Computed values

molysite (ferric chloride) (R-3), at 600 kelvin by r²SCAN+U+rVV10 => upper cut-off frequency enclosing 50% of the integrated spectral thermal conductivity κ(ω) 49 1/cm, upper cut-off frequency enclosing 90% of the integrated spectral thermal conductivity κ(ω) 133 1/cm
Co21Ge2B6 (Fm-3m), at 300 K by r2SCAN => upper cut-off frequency enclosing 50% of the integrated spectral thermal conductivity κ(ω) 70 1/cm, upper cut-off frequency enclosing 90% of the integrated spectral thermal conductivity κ(ω) 193 1/cm
VCoSi (F-43m), at 600 K by r2SCAN => upper cut-off frequency enclosing 50% of the integrated spectral thermal conductivity κ(ω) 161 1/cm, upper cut-off frequency enclosing 90% of the integrated spectral thermal conductivity κ(ω) 282 1/cm
rhombohedral ScRhF₆ (R-3), at 300 kelvin by r2SCAN => upper cut-off frequency enclosing 50% of the integrated spectral thermal conductivity κ(ω) 68 1/cm, upper cut-off frequency enclosing 90% of the integrated spectral thermal conductivity κ(ω) 259 1/cm
orthorhombic strontium lutetium oxide (Cmcm), at 300 kelvin by r2SCAN => upper cut-off frequency enclosing 50% of the integrated spectral thermal conductivity κ(ω) 73 1/cm, upper cut-off frequency enclosing 90% of the integrated spectral thermal conductivity κ(ω) 164 1/cm
Ag3NbTe2S2 (Cmm2), at 300 K by r²SCAN+rVV10 => upper cut-off frequency enclosing 50% of the integrated spectral thermal conductivity κ(ω) 19 1/cm, upper cut-off frequency enclosing 90% of the integrated spectral thermal conductivity κ(ω) 47 1/cm
YSi3 (I4/mmm), at 300 K by r2SCAN => upper cut-off frequency enclosing 50% of the integrated spectral thermal conductivity κ(ω) 68 1/cm, upper cut-off frequency enclosing 90% of the integrated spectral thermal conductivity κ(ω) 173 1/cm
rhombohedral Sr₃ZnNiO₆ (R-3c), at 300 kelvin by r²SCAN+U => upper cut-off frequency enclosing 50% of the integrated spectral thermal conductivity κ(ω) 60 1/cm, upper cut-off frequency enclosing 90% of the integrated spectral thermal conductivity κ(ω) 193 1/cm
RbCuThS3 (Cmcm), at 300 K by r²SCAN+rVV10 => upper cut-off frequency enclosing 50% of the integrated spectral thermal conductivity κ(ω) 42 1/cm, upper cut-off frequency enclosing 90% of the integrated spectral thermal conductivity κ(ω) 119 1/cm
rhombohedral BaSrS₂ (R-3m), at 600 kelvin by r²SCAN+rVV10 => upper cut-off frequency enclosing 50% of the integrated spectral thermal conductivity κ(ω) 48 1/cm, upper cut-off frequency enclosing 90% of the integrated spectral thermal conductivity κ(ω) 123 1/cm
cubic AgGaCr₄S₈ (F-43m), at 300 kelvin by r2SCAN => upper cut-off frequency enclosing 50% of the integrated spectral thermal conductivity κ(ω) 38 1/cm, upper cut-off frequency enclosing 90% of the integrated spectral thermal conductivity κ(ω) 138 1/cm
monoclinic Ba₂GeTe₅ (Cm), at 300 kelvin by r²SCAN+rVV10 => upper cut-off frequency enclosing 50% of the integrated spectral thermal conductivity κ(ω) 20 1/cm, upper cut-off frequency enclosing 90% of the integrated spectral thermal conductivity κ(ω) 64 1/cm
orthorhombic digallium pentatelluride (Cmc2₁), at 300 kelvin by r²SCAN+rVV10 => upper cut-off frequency enclosing 50% of the integrated spectral thermal conductivity κ(ω) 34 1/cm, upper cut-off frequency enclosing 90% of the integrated spectral thermal conductivity κ(ω) 87 1/cm
tetragonal KNaSmNbO₅ (P4/nmm), at 300 kelvin by r2SCAN => upper cut-off frequency enclosing 50% of the integrated spectral thermal conductivity κ(ω) 49 1/cm, upper cut-off frequency enclosing 90% of the integrated spectral thermal conductivity κ(ω) 298 1/cm
monoclinic AgTeO₄ (P2₁/c), at 600 kelvin by r2SCAN => upper cut-off frequency enclosing 50% of the integrated spectral thermal conductivity κ(ω) 71 1/cm, upper cut-off frequency enclosing 90% of the integrated spectral thermal conductivity κ(ω) 180 1/cm
monoclinic CaLa₂Te₄ (P2/m), at 600 kelvin by r²SCAN+rVV10 => upper cut-off frequency enclosing 50% of the integrated spectral thermal conductivity κ(ω) 35 1/cm, upper cut-off frequency enclosing 90% of the integrated spectral thermal conductivity κ(ω) 94 1/cm